Task: estimate the r2SCAN+rVV10 result for a surface Zn atom (bonded to 4 O; 1.3 Å below the adsorbate-free surface's top heavy atom; one of 2 alike) beside the adsorbed product of the step O-H* + ZnMe2 → O-ZnMe* + CH4 on (0001)-oriented wurtzite-phase ZnO, surface-hydroxylated to 5.6 bridging OH groups/nm² (surface coverage 0.92 nm⁻²) (remark: the slab has an unscreened polarization field; the product may have lower forms).
Answer: shortest bond length Zn-O 1.96 Å and longest bond length Zn-O 2.04 Å

Q: What does r2SCAN+rVV10 give for a surface Zn atom (bonded to 4 O; 2.6 Å below the adsorbate-free surface's top heavy atom) beside the adsorbed product of the step O-H* + O-ZrCl3* → (O)2ZrCl2* + HCl (earlier: ZrCl4 binds at O-H and loses Cl as HCl) on a-InGaZnO₄ (6.9 OH/nm²) (surface coverage 0.86 nm⁻²) (remark: one small patch, and a learned potential made the glass; the surface is metastable, as it has a lower form; the product may have lower forms)?
A: The shortest bond length Zn-O is 1.89 Å and the longest bond length Zn-O is 2.03 Å.